* Ga2ZnSiN4 (#121): GW (G0W0@r2SCAN) computed energy gap 4.19 eV
* RbHS (#11), +1.5% biaxial strain in the (010) plane, other dimensions held: DFT (r2SCAN) (remark: without LO-TO splitting) top zone-centre optical mode 2657 cm^-1
* AlGa2HgBa (#119): DFT (r2SCAN) crystallographic density D_x 7.095 g/cm3, average nearest-neighbor distance ⟨d_NN⟩ 2.840 angstrom, a-axis lattice constant 4.562 angstrom, lattice parameter c 11.34 angstrom, average of the 4 shortest interatomic distances from the Hg site 2.746 angstrom
* AuBa2 (#166): PET-OMAD-S (machine-learned potential) min. optical phonon freq. at Γ (imag. as negative) 54.96 cm^-1
* HfMoS3Te (P3m1), at 2 GPa: rVV10 (remark: without LO-TO splitting) top zone-centre optical mode 415 cm^-1
* Sn2InAg (#123): DFT-PBEsol computed energy gap 0.00 eV
* Ga6N3PAs2 (#157): DFT-PBEsol (remark: without LO-TO splitting) top zone-centre optical mode 567 cm^-1
* Pt3ZrMg2 (#123): MACE-MPA-0 (machine-learned potential) Voigt–Reuss–Hill shear modulus 28.66 GPa, Young's modulus (Voigt–Reuss–Hill average) 79.17 GPa, single-crystal elastic constant C11 113.1 GPa, single-crystal elastic constant C12 106.1 GPa, single-crystal elastic constant C13 106.4 GPa, single-crystal elastic constant C33 148.8 GPa
* AgV4GaC2 (P-6m2): PET-OMAD-S (machine-learned potential) B_0 165 GPa
* CdRbClBr2 (#11), -0.75% biaxial strain in the (001) plane: DFT (r2SCAN) (remark: without LO-TO splitting) top zone-centre optical mode 254 cm^-1
* Al3Au2Y (#191): DFT (r2SCAN) computed energy gap 0.00 eV
* WHfSc2O (#123): DFT-PBEsol min. optical phonon freq. at Γ (imag. as negative) 111.6 cm^-1
* PtZrGe (#216), -4.5% biaxial strain in the (001) plane, other dimensions held: hybrid DFT (HSE06) computed energy gap 1.67 eV
* Hf4C3N (#221): DFT-PBEsol ρ(300 K) 13.7 micro-ohm cm
* Cu3Ag2Ta (#99), at 16 GPa: hybrid DFT (HSE06) computed energy gap 0.00 eV
* ZrSrF6 (#225): SevenNet-l3i5 (machine-learned potential) min. optical phonon freq. at Γ (imag. as negative) -30.06 cm^-1
* Sr2Ti2SnO8 (C2/m): DFT (r2SCAN) max. Γ phonon freq. (computed cell) 677.8 cm^-1
* CdZn2Te3 (P3m1), at 1.5 GPa: DFT-PBEsol min. optical phonon freq. at Γ (imag. as negative) 28.05 cm^-1
* GaAsS3Se (#1): DFT (r2SCAN) static k value 8.7
* Cr2V (#227): r2SCAN+rVV10 V/N 12.2 Å³/atom
* Al2PSb (#26): r2SCAN+D3(BJ)-ATM computed E_g (direct) 1.193 eV
* Te2Se (#160), +2.4% biaxial strain in the (0001) plane: HSE06+D3(BJ) computed E_g (direct) 0.822 eV
* SrIn4AgPd2 (Immm): HISS V/N 22.4 Å³/atom
* LiK3Rb2O2Te (#25): SevenNet-0 (machine-learned potential) B_0 20 GPa
* chalcopyrite ZnSiN2, +3% biaxial strain in the (110) plane, other dimensions held: DFT-PBEsol min. optical phonon freq. at Γ (imag. as negative) 165.0 cm^-1
* GaInS2Se (#36), -0.75% uniaxial strain along [010]: SevenNet-0+D3(BJ) (machine-learned potential) E(ε) − E(0) 0.126 meV/atom, uniaxial stress σ (positive in tension) -0.231 GPa
* ScGe2SbSe4S (#8): hybrid DFT (HSE06) (remark: doubtful: the cell and its end members may not have kept one structure) ScGe2SbSe5–ScGe2SbS5 mixing energy (Cm endmembers as reference) -0.677 meV/atom
* AlAuSe2 (#122): r2SCAN+D3(BJ)-ATM electron effective mass 0.10 m_e
* GaIn2ScN4 (#160): mBEEF computed E_g (direct) 1.614 eV
* Zn3CdMg2S6 (#156): MACE-MPA-0 (machine-learned potential) min. optical phonon freq. at Γ (imag. as negative) -48.99 cm^-1
* W3Rh5 (Amm2): DFT (LDA) DOS near E_F (about ±0.4 eV) 0.765 states/eV per atom
* LaRu2Si2N (I4/mmm): DFT (LDA) E_f -1.03 eV atom⁻¹